Computed values

* Sc2CF2 [P-3m1]: r2SCAN+rVV10 volume 12.2 Å³/atom